Calculated properties

Calculations on substitutional Ru on Mo sites at the (114)[1-10] symmetric tilt grain boundary of C11b-MoSi2 (energetically preferred site, 0.81 nm² of boundary area per solute atom) with r2SCAN meta-GGA yield a d_min(Ru-Si) at the Ru solute of 2.42 Å, a d_min(Ru-Mo) at the Ru solute of 3.06 Å, a Q_Bader(Ru solute) of -0.88 e, a Hirshfeld-partitioned magnetic moment of solute Ru of 0.00 μB and a Voronoi volume of the Ru solute of 13.8 Å³.